First-principles data

At the HSE06 on r2SCAN geometries level, an O atom (bonded to 1 In, 1 Ga and 2 Zn at 1.87 to 2.30 Å) in amorphous InGaZnO4 of low density (5.53 g/cm³) (defect-free, quenched sample 4) (remark: such values missed their lab check; a learned potential made the glass) shows a ¹⁷O QCC (C_Q) of -1.99 MHz. According to r2SCAN with semicore states, an O atom (bonded to 2 In and 1 Ga at 1.84 to 2.16 Å) in amorphous In-Ga-O with In:Ga = 1:1 (defect-free quenched configuration #1) (remark: such values missed their lab check; a learned potential made the glass) has a ¹⁷O QCC (C_Q) of 3.90 MHz. At the r2SCAN level, an O atom (bonded to 1 In and 3 Zn; 2.88 Å from the defect) at interstitial H (charge -1; as H on metal; nearest metals In at 2.0 Å, In at 2.1 Å, Zn at 2.4 Å, Zn at 2.6 Å and Zn at 2.7 Å) in amorphous In-Zn oxide (In:Zn = 1:3) (remark: such values missed their lab check; a learned potential made the glass; usually not the lowest form at this charge) shows a ¹⁷O QCC (C_Q) of -2.73 MHz and an electric-field-gradient (EFG) asymmetry η of 0.23. At the r2SCAN level, an O atom (bonded to 1 In, 1 Ga and 2 Zn; 2.95 Å from the defect) at interstitial H (charge +1; as a hydroxyl; nearest metals Zn at 2.5 Å, Zn at 2.6 Å, In at 2.7 Å, In at 3.0 Å and Zn at 3.3 Å) in amorphous In-Ga-Zn-O (In:Ga:Zn = 5:1:6) (remark: such values missed their lab check; a learned potential made the glass) shows a ¹⁷O QCC (C_Q) of -1.33 MHz and an electric-field-gradient (EFG) asymmetry η of 0.58. At the HSE06 on r2SCAN geometries level, an O atom (bonded to 3 In; 2.66 Å from the defect) at an O vacancy holding one H (charge -1; as H on metal; the missing O was bonded to 3 In; nearest metals In at 1.8 Å, In at 2.0 Å, In at 2.5 Å, Zn at 2.6 Å and In at 3.6 Å) in amorphous In-Ga-Zn-O (In:Ga:Zn = 3:1:1) (remark: such values missed their lab check; a learned potential made the glass; metals trap two of the electrons, and in HSE06 such forms are almost never as stable as charge +1) shows a ¹⁷O QCC (C_Q) of 5.44 MHz. According to LAK on r2SCAN geometries, an O atom (bonded to 3 In and 1 Ga; 3.65 Å from the defect) at an O vacancy (charge +2; the missing O was bonded to 3 In; nearest metals In at 2.2 Å, In at 2.5 Å, Ga at 2.7 Å, Zn at 2.7 Å and Zn at 2.8 Å) in amorphous In-Ga-Zn-O (In:Ga:Zn = 2:1:1) (remark: such values missed their lab check; a learned potential made the glass; includes a lasting rearrangement of the glass) has a ¹⁷O QCC (C_Q) of 3.36 MHz. At the HSE06 on r2SCAN geometries level, an O atom (bonded to 4 In; 3.67 Å from the defect) at an O vacancy holding two H (charge 0; as two H on metals; the missing O was bonded to 4 In; nearest metals In at 2.1 Å, In at 2.2 Å, In at 2.3 Å, In at 2.3 Å and In at 3.4 Å) in amorphous In-Ga-Zn-O (In:Ga:Zn = 10:1:1) (remark: such values missed their lab check; a learned potential made the glass) shows a ¹⁷O QCC (C_Q) of 2.68 MHz. At the r2SCAN level, an O atom (bonded to 3 In at 2.10 to 2.14 Å) in amorphous-phase In2O3 (defect-free quenched configuration #2) (remark: such values missed their lab check; a learned potential made the glass) shows a ¹⁷O QCC (C_Q) of 4.99 MHz and an electric-field-gradient (EFG) asymmetry η of 0.18. At the r2SCAN with semicore states level, an O atom (bonded to 1 In, 1 Ga and 1 Zn at 1.83 to 2.12 Å) in amorphous In-Ga-Zn-O (In:Ga:Zn = 1:1:2) (defect-free quenched configuration #3) (remark: such values missed their lab check; a learned potential made the glass) shows a ¹⁷O QCC (C_Q) of 5.62 MHz. At the LAK on r2SCAN geometries level, an O atom (bonded to 2 In and 2 Zn; 2.80 Å from the defect) at an O vacancy (charge 0; the missing O was bonded to 1 Ga and 2 Zn; nearest metals Zn at 1.5 Å, Ga at 1.6 Å, Zn at 1.8 Å, Zn at 3.4 Å and In at 3.6 Å) in amorphous In-Ga-Zn-O (In:Ga:Zn = 1:1:4) (remark: such values missed their lab check; a learned potential made the glass) shows a ¹⁷O QCC (C_Q) of 0.97 MHz. According to r2SCAN with semicore states, an O atom (bonded to 1 Ga and 2 Zn at 1.85 to 1.95 Å) in amorphous In-Ga-Zn-O (In:Ga:Zn = 5:1:3) (defect-free quenched configuration #2) (remark: such values missed their lab check; a learned potential made the glass) has a ¹⁷O QCC (C_Q) of 4.49 MHz. According to r2SCAN, an O atom (bonded to 4 Zn; 3.17 Å from the defect) at interstitial H (charge -1; as a hydroxyl; nearest metals Zn at 2.4 Å, Zn at 2.4 Å, Zn at 2.6 Å, Zn at 2.6 Å and Zn at 3.3 Å) in amorphous Ga-Zn-O with Ga:Zn = 1:5 (remark: such values missed their lab check; a learned potential made the glass; it may ionize in a larger cell; metals trap two of the electrons, and in HSE06 such forms are almost never as stable as charge +1; includes a lasting rearrangement of the glass) has a ¹⁷O QCC (C_Q) of 2.90 MHz and an electric-field-gradient (EFG) asymmetry η of 0.67. According to LAK on r2SCAN geometries, an O atom (bonded to 1 Ga and 2 Zn at 1.86 to 1.91 Å) in amorphous In-Ga-Zn-O (In:Ga:Zn = 1:3:2) (defect-free quenched configuration #4) (remark: such values missed their lab check; a learned potential made the glass) has a ¹⁷O QCC (C_Q) of 4.01 MHz. At the r2SCAN level, an O atom (bonded to 2 In and 2 Zn; 3.43 Å from the defect) at interstitial H (charge -1; as a hydroxyl; nearest metals Ga at 2.4 Å, In at 2.6 Å, In at 2.7 Å, Zn at 3.3 Å and In at 3.6 Å) in amorphous In-Ga-Zn-O (In:Ga:Zn = 3:1:2) (remark: such values missed their lab check; a learned potential made the glass; it may ionize in a larger cell; metals trap two of the electrons, and in HSE06 such forms are almost never as stable as charge +1) shows a ¹⁷O QCC (C_Q) of 2.00 MHz and an electric-field-gradient (EFG) asymmetry η of 0.61. At the HSE06 on r2SCAN geometries level, an O atom (bonded to 4 Zn; 3.59 Å from the defect) at an O vacancy holding one H (charge -1; as H on metal; the missing O was bonded to 1 In and 3 Zn; nearest metals In at 1.9 Å, Zn at 1.9 Å, Zn at 2.3 Å, Zn at 2.4 Å and Zn at 3.6 Å) in amorphous In-Zn-O with In:Zn = 1:2 (remark: such values missed their lab check; a learned potential made the glass; it may ionize in a larger cell; metals trap two of the electrons, and in HSE06 such forms are almost never as stable as charge +1) shows a ¹⁷O QCC (C_Q) of 2.24 MHz. At the r2SCAN level, an O atom (bonded to 3 In and 1 Ga; 3.28 Å from the defect) at an O vacancy holding two H (charge 0; as two H on metals; the missing O was bonded to 1 In, 1 Ga and 2 Zn; nearest metals Zn at 2.0 Å, Zn at 2.0 Å, Ga at 2.5 Å, In at 2.8 Å and Zn at 3.1 Å) in amorphous In-Ga-Zn-O (In:Ga:Zn = 2:1:2) (remark: such values missed their lab check; a learned potential made the glass; includes a lasting rearrangement of the glass) shows a ¹⁷O QCC (C_Q) of 3.24 MHz and an electric-field-gradient (EFG) asymmetry η of 0.80. At the r2SCAN level, an O atom (bonded to 2 In and 1 Ga at 1.80 to 2.10 Å) in amorphous In-Ga-Zn oxide (In:Ga:Zn = 2:2:1) (defect-free, quenched sample 2) (remark: such values missed their lab check; a learned potential made the glass) shows a ¹⁷O QCC (C_Q) of 5.21 MHz and an electric-field-gradient (EFG) asymmetry η of 0.29. According to LAK on r2SCAN geometries, an O atom (bonded to 2 Ga and 1 Zn; 2.88 Å from the defect) at interstitial H (charge -1; as H on metal; nearest metals Ga at 1.5 Å, Ga at 2.0 Å, Ga at 3.2 Å, Zn at 3.3 Å and Ga at 3.6 Å) in amorphous Ga-Zn oxide (Ga:Zn = 5:1) (remark: such values missed their lab check; a learned potential made the glass; usually not the lowest form at this charge; includes a lasting rearrangement of the glass) has a ¹⁷O QCC (C_Q) of 4.11 MHz. At the r2SCAN with semicore states level, an O atom (bonded to 4 Zn at 1.94 to 2.15 Å) in amorphous In-Zn-O with In:Zn = 1:5 (defect-free quenched configuration #1) (remark: such values missed their lab check; a learned potential made the glass) shows a ¹⁷O QCC (C_Q) of 1.54 MHz. At the r2SCAN with semicore states level, an O atom (bonded to 3 In and 1 Ga at 1.81 to 2.52 Å) in amorphous In-Ga oxide (In:Ga = 3:1) (defect-free, quenched sample 2) (remark: such values missed their lab check; a learned potential made the glass) shows a ¹⁷O QCC (C_Q) of -3.04 MHz. According to HSE06 on r2SCAN geometries, an O atom (bonded to 3 In; 2.86 Å from the defect) at an O vacancy holding one H (charge +1; as H on metal; the missing O was bonded to 3 In; nearest metals In at 2.1 Å, In at 2.2 Å, In at 2.4 Å, In at 3.1 Å and In at 3.2 Å) in amorphous In-Ga-Zn-O (In:Ga:Zn = 4:2:3) (remark: such values missed their lab check; a learned potential made the glass) has a ¹⁷O QCC (C_Q) of 5.91 MHz. At the HSE06 on r2SCAN geometries level, an O atom (bonded to 1 In and 2 Ga; 3.44 Å from the defect) at an O vacancy holding one H (charge +1; as H on metal; the missing O was bonded to 1 In and 2 Ga; nearest metals Ga at 1.8 Å, In at 2.2 Å, Ga at 2.3 Å, Ga at 3.4 Å and Ga at 3.7 Å) in amorphous In-Ga-O with In:Ga = 1:5 (remark: such values missed their lab check; a learned potential made the glass) shows a ¹⁷O QCC (C_Q) of 4.85 MHz. At the LAK on r2SCAN geometries level, an O atom (bonded to 3 Ga; 3.95 Å from the defect) at interstitial H (charge -1; as a hydroxyl; nearest metals Zn at 2.4 Å, In at 2.5 Å, In at 2.5 Å, In at 2.6 Å and In at 2.9 Å) in amorphous In-Ga-Zn-O (In:Ga:Zn = 2:3:1) (remark: such values missed their lab check; a learned potential made the glass; metals trap two of the electrons, and in HSE06 such forms are almost never as stable as charge +1; includes a lasting rearrangement of the glass) shows a ¹⁷O QCC (C_Q) of 6.11 MHz. At the HSE06 on r2SCAN geometries level, an O atom (bonded to 3 In and 1 Zn; 2.97 Å from the defect) at an O vacancy (charge +2; the missing O was bonded to 3 In; nearest metals In at 2.2 Å, In at 2.4 Å, In at 2.6 Å, In at 3.2 Å and Zn at 3.3 Å) in amorphous In-Zn-O with In:Zn = 2:1 (remark: such values missed their lab check; a learned potential made the glass) shows a ¹⁷O QCC (C_Q) of -2.42 MHz.